Calculated properties

## In-Zn-O in the amorphous phase (In:Zn at. ratio 2:1), O atom (bonded to 2 In and 1 Zn; 3.33 Å from the defect) at an O vacancy (charge +2; the missing O was bonded to 2 In and 2 Zn; nearest metals Zn at 2.0 Å, In at 2.2 Å, Zn at 2.3 Å, In at 2.4 Å and In at 3.6 Å)
HSE06 on r²SCAN geometries results
remark: such values missed their lab check; a learned potential made the glass; includes a lasting rearrangement of the glass
C_Q (e²qQ/h) of ¹⁷O: 4.76 MHz